Calculated properties

## CdZn2S3 (Cc)
HSE06 results
E$_f$: -0.90 eV atom⁻¹

## Sr$_2$NiIr$_2$ (Immm)
r2SCAN results
E$_f$: -0.26 eV atom⁻¹

## Ra$_3$SbO (Pm$\bar{3}$m)
r²SCAN+rVV10 results
E$_f$: -1.58 eV atom⁻¹

## SrCrTeO$_6$ (P312)
r2SCAN results
E$_f$: -2.06 eV atom⁻¹

## CaGa (Cmcm)
optB86b-vdW results
E$_f$: -0.52 eV atom⁻¹

## lithium yttrium borate (P2$_1$/c)
r2SCAN results
E$_f$: -2.67 eV atom⁻¹

## PaMg$_2$Rh$_3$ (Cmmm)
r2SCAN results
E$_f$: -0.78 eV atom⁻¹

## NbCo$_2$B (P2$_1$/c)
PBEsol results
E$_f$: -0.51 eV atom⁻¹

## La$_4$IrO$_7$ (C2/m)
r2SCAN results
E$_f$: -3.16 eV atom⁻¹

## Zr$_4$SiC$_3$ (P6$_3$/mmc)
r2SCAN results
E$_f$: -0.94 eV atom⁻¹

## K$_3$Tl$_4$Te$_4$ (Immm)
PBEsol results
E$_f$: -0.55 eV atom⁻¹

## Na$_2$PtSe$_2$ (Cmc2$_1$)
r²SCAN+rVV10 results
E$_f$: -0.95 eV atom⁻¹

## In$_2$MoO$_6$ (P321)
r²SCAN+rVV10 results
E$_f$: -1.97 eV atom⁻¹

## InAsSe (Pnma)
optB86b-vdW results
E$_f$: -0.29 eV atom⁻¹

## TbZnAl (P63/mmc)
r2SCAN results
E$_f$: -0.51 eV atom⁻¹

## AgCu$_2$SbS$_4$ (I$\bar{4}$2m)
r2SCAN results
E$_f$: -0.27 eV atom⁻¹